r2SCAN on HSE06 geometries run on β-silicon nitride (P63/m), Cr_{Si}, charge -2, spin 2, about Cs symmetry, nucleus: N with 2 Si at 1.64 Å and 1 Cr at 2.00 Å, 2.0 Å from the atom with the most spin, mean of 2 alike finished: ¹⁴N NQCC = 1.09 MHz, N↑ − N↓ in the atom's Voronoi cell = 0.070 electrons
ωB97M-V//ωB97X-D3(BJ) run on the gas-phase dissociative electron attachment e⁻ + Pd(allyl)H → PdH + allyl⁻ (remark: not checked against measurements) finished: thermodynamic threshold (T = 0 K) = 1.51 eV
r2SCAN+rVV10 run on hydroxylated α-cristobalite SiO2(101) with 4.9 single silanols per nm², etch step (*CH2)(*O)2SiF + H(g) → (*O)2SiF• + *CH3 (H• breaking the Si-C back bond, from the C side; CH2 in place of one of the site's O neighbours), simulation cell with a 1.63 nm² cross-section parallel to the surface (remark: the product probably lies well above its usual form) finished: ΔE_ZPE for the reaction, from isolated reactants to product = 0.25 eV
RPBE//ωB97M-V run on gas-phase reaction SiH3Cl → SiH2 + HCl (remark: the same calculation in ωB97M-V missed its lab check on main-group barriers; the saddle lies below the separated products) finished: activation enthalpy at 298 K (one step) = 264.9 kJ mol⁻¹
RPBE//r2SCAN+rVV10 run on clean (110) facet of W, reaction pyridine → C5H4N* + H* (by C-H scission), cell footprint 1.13 nm² (remark: not checked against measurements) finished: reaction energy to the adsorbed products, relative to the separated reactants = -1.51 eV
transition-state theory with Eckart tunneling on ωB97M-V//ωB97X-D3(BJ) run on the gas-phase reaction CH3CH2OH + Si(NH2)4 → NH3 + Si(NH2)3(OCH2CH3), second reactant: a molecular model of an amino group; surface modeled: silicon nitride (remark: not checked against measurements) finished: log10 k at 100 °C (high-pressure limit, k in cm³ molecule⁻¹ s⁻¹) = -23.8, log10 k at 200 °C (high-pressure limit, k in cm³ molecule⁻¹ s⁻¹) = -22.0, log10 k at 300 °C (high-pressure limit, k in cm³ molecule⁻¹ s⁻¹) = -20.7, log10 k at 400 °C (high-pressure limit, k in cm³ molecule⁻¹ s⁻¹) = -19.8
r2SCAN+rVV10 run on amorphous Hf2Si2O5N2, reaction Si-O + H2O → Si-OH + H-O of one molecule with one Si-O bond, at one 1.64 Å bond picked for a low transition state, with the attacked Si bonded to 3 O and 1 N, and the leaving O to 1 Si and 2 Hf at angles of 90° and 138° to the bond (remark: this method missed its lab check on reaction energies; a learned potential made the glass; other bonds change too; the search is unsure in glasses with a metal; the attacked bond doesn't fully break) finished: change in Gibbs free energy on reaction at 1 bar per gaseous species and 25 °C = 0.06 eV, change in Gibbs free energy on reaction at 1 bar per gaseous species and 400 °C = 0.67 eV, change in Gibbs free energy on reaction at 1 bar per gaseous species and 900 °C = 1.44 eV
r2SCAN meta-GGA run on alumina (R-3c), corundum phase, relaxed shear deformation on the (0001) plane in the [-1100] direction (remark: past the first instability in r2SCAN) finished: strain energy at 21% shear strain = 157.1 meV per atom, strain energy at 22.8% shear strain = 179.1 meV per atom, strain energy at 24.5% shear strain = 200.6 meV per atom
rev-vdW-DF2 on r2SCAN+rVV10 geometries run on amorphous HfO2, reaction Hf-O + NH3 → Hf-NH2 + H-O of one molecule with one Hf-O bond, lowest found in a search over such bonds (remark: the same calculation in r2SCAN+rVV10 missed its lab check on reaction energies; a learned potential made the glass; the search is unsure in glasses with a metal; the attacked bond doesn't fully break) finished: reaction energy relative to the gas-phase molecule and the pristine glass (negative = exothermic) = -0.18 eV
r2SCAN-D4//ωB97X-D3(BJ) run on pre-reaction complex of the gas-phase protolysis SiF4 + N2H4 → SiF3NHNH2 + HF, 2S+1 = 1 (remark: not checked against measurements) finished: H_rel (298 K, separated reactants as zero) = -50.5 kJ mol⁻¹
r2SCAN meta-GGA run on amorphous indium-gallium oxide (1:2 In:Ga), O atom (bonded to 3 In and 1 Ga; 3.40 Å from the defect) at interstitial H (charge +1; as a hydroxyl; nearest metals Ga at 2.3 Å, In at 2.5 Å, Ga at 2.7 Å, Ga at 2.8 Å and In at 3.1 Å) (remark: not checked against measurements; a learned potential made the glass; without the cell's charged background, about 0.2 eV higher per unit of positive charge; with the core hole its sign may differ) finished: initial-state contribution to the O 1s binding energy shift from the average over O atoms in the defect-free film = -0.08 eV, change in the atom's initial-state O 1s binding energy on introducing the defect = 0.22 eV
r2SCAN (VASP) run on Ru (Fm-3m), Ge on Ru's site at the intrinsic stacking fault on (111), relative to its site in the bulk (remark: not checked against measurements; the reference site may not be converged) finished: E_site at d = 1.1 Å from the fault center (hexagonal layer) = 0.437 eV, site energy at 3.2 Å from the fault center (cubic stacking) = 0.147 eV, site energy at 5.4 Å from the fault center (cubic stacking) = -0.053 eV, site energy at 9.8 Å from the fault center (cubic stacking) = -0.043 eV
r2SCAN on HSE06 geometries run on w-aluminum nitride, V_{N}, charge +2, spin 1/2, about C3v symmetry, nucleus: Al with 3 N at 1.83 to 1.84 Å, with the most spin, mean of 3 alike (remark: the isotropic part lacks core polarization) finished: isotropic component of the aluminum-27 hyperfine interaction = 56.1 MHz, axial part b of the aluminum-27 hyperfine interaction (A∥ = A_iso + 2b) = 11.5 MHz
r2SCAN meta-GGA run on Al (Fm-3m), Sb on Al's site at the top of the slip by 1/6[11-2] on (111) (remark: not checked against measurements) finished: E_seg at the site nearest the fault plane, negative for binding = -0.196 eV, change in fault energy per 1% of sites, estimated for a dilute random solid solution = -11.2 mJ/m²
r2SCAN ΔSCF run on hafnium silicate (I41/amd), (F_{O}–H_{i}) defect complex, charge 0, atom: O with 1 Si at 1.65 Å and 2 Hf at 2.09 to 2.15 Å, 2.2 Å from the defect (remark: such values missed their lab check) finished: O 1s core-level shift relative to the perfect crystal = -0.51 eV, O 1s BE shift due to initial-state effects, relative to the perfect lattice = -0.44 eV, final-state contribution to the O 1s core-level shift relative to the perfect crystal = -0.07 eV
ωB97M-V//ωB97X-D3(BJ) run on the gas-phase dissociation SiCl3(Me-amd) → SiCl3 + Me-amd, Me-amd: N,N'-dimethylacetamidinato (remark: not checked against measurements) finished: energy required to break the bond at T = 0 K = 4.41 eV
rev-vdW-DF2//PBE0-D3(BJ) run on gas-phase reaction SiF2(CH3)2 → SiF(CH2)(CH3) + HF (remark: the same calculation in ωB97M-V missed its lab check on main-group barriers; the saddle lies below the separated products) finished: activation enthalpy at 298 K (one step) = 339.1 kJ mol⁻¹
r2SCAN meta-GGA run on interstitial H in amorphous In-Ga-Zn oxide (In:Ga:Zn = 5:1:6), mean over O sites bonded to 3 In (remark: a learned potential made the glass; not checked against measurements) finished: relative site energy versus the average O site (q = +1) = -0.24 eV
r2SCAN + T-matrix and Boltzmann transport run on 4H-silicon carbide, Cr_{Si}, 4H polytype, 1×10²⁰ cm⁻³ neutral defects on hexagonal Si sites, 2 unpaired electrons each, orientational average (remark: this method missed its lab check; leaves out scattering by the defect's spin or reorientation) finished: lattice thermal conductivity κL at 200 K = 456 W/(m K), lattice thermal conductivity κL at 400 K = 173 W/(m K), lattice thermal conductivity κL at 600 K = 112 W/(m K)
r2SCAN+rVV10//rev-vdW-DF2 run on decomposition of surface-bound CH3C(CH3)OH to surface-bound CH3C(CH2)OH and hydrogen adatom on Cu(111) (remark: not checked against measurements) finished: reaction energy at infinite separation of the adsorbed species = -0.29 eV
r2SCAN on PBEsol geometries run on Al5W (P6322), randomly placed Al vacancies, 6.2 per 100 lattice sites, or 8% of the Al sites (remark: many defects may have changed form on relaxing) finished: g(EF), electronic density of states per atom at the Fermi level = 0.34 states/(eV atom)
transition-state theory on r2SCAN+rVV10 run on amorphous Ta2O5 with 4.7 OH per nm², reaction O-H* + hexyne → O-(hexyne·H)* (hexyne = 3-hexyne), 1.27 nm² cell, gas at 10 Pa (remark: this method missed its lab check on sticking probabilities; a lower path may exist; one patch of a glass that a learned potential made; the saddle may be that of another motion; the slab has a lower form) finished: lg(r_net / s⁻¹) per site, competing pathways excluded, T = 150 °C = -7.5, lg(r_net / s⁻¹) per site, competing pathways excluded, T = 250 °C = -6.3, lg(r_net / s⁻¹) per site, competing pathways excluded, T = 350 °C = -5.5, lg(r_net / s⁻¹) per site, competing pathways excluded, T = 450 °C = -4.9
PBE0-D3(BJ)/SMD//B3LYP-D4 with 12 explicit outer waters run on [Hf(OH)4(H2O)2](aq) + C2H5NO2(aq) = [Hf(C2H4NO2)(OH)3(H2O)2](aq) + H2O, ligand, in any protonation state: acetohydroxamate (remark: not checked against measurements, and ωB97M-V/SMD's mean absolute error on binding constants is 1.8 log units) finished: common logarithm of the reaction equilibrium constant at 25 °C = 7.4
PBE0-D3(BJ) run on the gas-phase reaction SnCl3(O2CH) → SnHCl3 + CO2 finished: absolute wavenumber of the transition state's imaginary normal mode = 543 cm^-1, interatomic distance between carbon and hydrogen in the transition state, for the bond that breaks = 1.409 Å, interatomic distance between tin and oxygen in the transition state, for the bond that breaks = 2.255 Å, Sn···H separation in the TS structure for the nascent bond = 1.910 Å